Calculated properties

monoclinic HfO2, S_O–C_O complex, charge +1, spin 1/2, on the O site with 3 Hf at a mean 2.08 Å and the O site with 3 Hf at a mean 2.08 Å, about C1 symmetry, nucleus: O with 3 Hf at 2.04 to 2.27 Å, 2.71 Å from the atom with the most spin by HSE06 -> net p spin on the atom (in its PAW sphere) 0.024 electrons
sapphire (Al2O3), Rh_Al center, charge -2, spin 1, about C3 symmetry, nucleus: O with 3 Al at 1.78 to 1.91 Å and 1 Rh at 2.27 Å, 2.27 Å from the atom with the most spin, mean of 3 alike by HSE06 -> net p spin on the atom (in its PAW sphere) 0.045 electrons